formula & case & functional & remark & result \\
\hline
WSi2(110)/N/WSi2(110) contact (C11b leads, 7.1 N atoms/nm²) & listed from the bottom up, close-packed rows parallel & r2SCAN & this method missed its lab check; an idealized interface; a lower structure may exist & W_sep (weakest cleavage plane) 3.00 J/m^2 \\
the bcc W(110) / 7 N atoms per nm² / bcc W(110) junction & listed from the bottom up, close-packed rows parallel & RPBE & the same calculation in r2SCAN missed its lab check; an idealized interface & W_sep (weakest cleavage plane) 3.45 J/m^2 \\
Σ9 (221)[1-10] STGB in fcc Au & - & RPBE & not checked against measurements & work of separation 0.94 J/m^2 \\
the (313) twin boundary in C54 TiSi2 & with a the shortest axis and c the longest & PBEsol & not checked against measurements & work of separation 2.87 J/m^2 \\
hcp Zr (20-25)[1-210] symmetric tilt grain boundary & - & PBEsol & not checked against measurements; the work of separation may be too high; may depend on the cell's size & work of separation 3.34 J/m^2 \\
Si-terminated fluorite CoSi2(111) joined to a like-terminated fluorite CoSi2(111) slab through 11.4 × 10¹⁴ atoms cm⁻² of carbon & listed from the bottom up, close-packed rows parallel, the two leads aligned & RPBE & the same calculation in r2SCAN missed its lab check; an idealized interface; a lower structure may exist & W_sep (weakest cleavage plane) 1.29 J/m^2 \\
the Σ11 (554)/(-1-18)[1-10] asymmetric tilt grain boundary in bcc Ta & - & r2SCAN & not checked against measurements; may depend on the cell's size & work of separation 4.30 J/m^2 \\
Σ83 (735)[11-2] symmetric tilt grain boundary in diamond-cubic C & - & r2SCAN & not checked against measurements; the cut leaves faces that lie above the crystal's plain ones & work of separation 7.68 J/m^2 \\
the Σ57 (445)[1-10] symmetric tilt grain boundary in CsCl-type RuAl & - & r2SCAN & not checked against measurements & work of separation 4.11 J/m^2 \\
contact between Al-terminated and Al2-terminated (110) faces of theta-phase CuAl2 with 3.3 fluorine atoms per square nanometer in between & listed from the bottom up, close-packed rows parallel & r2SCAN & this method missed its lab check; an idealized interface & W_sep (weakest cleavage plane) 1.59 J/m^2 \\
body-centred cubic Mo(110) / C / body-centred cubic Mo(110) stack with C at 12.5 × 10¹⁴ cm⁻² & listed from the bottom up, close-packed rows parallel & RPBE & the same calculation in r2SCAN missed its lab check; an idealized interface; the parted faces rebuild; a lower structure may exist & W_sep (weakest cleavage plane) 4.23 J/m^2 \\
Σ11 (113) [1-10] symmetric tilt boundary of face-centered cubic iridium & - & RPBE & not checked against measurements & work of separation 4.70 J/m^2 \\
Cu/S/Cu sandwich with fcc (111) leads and an S coverage of 7.5 atoms/nm² & listed from the bottom up, close-packed rows parallel, the two leads twinned & RPBE & the same calculation in r2SCAN missed its lab check; an idealized interface; the parted faces rebuild; a lower structure may exist & W_sep (weakest cleavage plane) 0.44 J/m^2 \\
interface between two C40 TaSi2(0001) slabs with 6.7 interfacial F atoms per nm² & listed from the bottom up, close-packed rows parallel & RPBE & the same calculation in r2SCAN missed its lab check; an idealized interface; the parted faces rebuild & W_sep (weakest cleavage plane) 0.73 J/m^2 \\
(30-34) twin in TaN (WC prototype) & - & r2SCAN & not checked against measurements; a lower structure may exist; the cut leaves faces that lie above the crystal's plain ones & work of separation 4.73 J/m^2 \\
Σ35 (513)[11-2] symmetric tilt grain boundary in CsCl-type IrAl & - & r2SCAN & not checked against measurements & work of separation 3.18 J/m^2 \\
the (10-18)[1-210] symmetric tilt grain boundary in hcp Ru & - & PBEsol & not checked against measurements; the cut leaves faces that lie above the crystal's plain ones & work of separation 5.26 J/m^2 \\
the Σ15 (5-12)[11-2] symmetric tilt grain boundary in fluorite NiSi2 & - & r2SCAN & not checked against measurements & work of separation 2.07 J/m^2 \\
Σ9 (111)/(-1-15) asymmetric tilt CSL boundary about the [1-10] axis in fcc Ag & - & PBEsol & not checked against measurements; may depend on the cell's size & work of separation 1.74 J/m^2 \\
Σ75 (7-51)[11-2] symmetric tilt grain boundary in fcc Al & - & r2SCAN & not checked against measurements & work of separation 1.74 J/m^2 \\
Σ59 (7-13)[11-2] symmetric tilt grain boundary in rock-salt TiN & - & r2SCAN & not checked against measurements & work of separation 2.36 J/m^2 \\
(21-31) twin boundary in A3 Re & - & PBEsol & not checked against measurements & work of separation 5.72 J/m^2 \\
the (33-62) twin boundary in WC-type WC & - & r2SCAN & not checked against measurements & work of separation 4.62 J/m^2 \\
bcc Mo(110) / 44.3 O atoms per nm² / bcc W(110) junction & listed from the bottom up, strained by up to 0.3%, close-packed rows parallel & PBEsol & the same calculation in r2SCAN missed its lab check; an idealized interface; the parted faces rebuild; a lower structure may exist & W_sep (weakest cleavage plane) 0.49 J/m^2 \\